Simulation summary

rev-vdW-DF2//r2SCAN+rVV10 run on H3Si-N(CH3)2 adsorbed on the bare (110) surface of GaP, coverage 0.80 per nm², intact (remark: the same calculation in r2SCAN+rVV10 missed its lab check) finished: adsorption energy (negative if bound) = -0.84 eV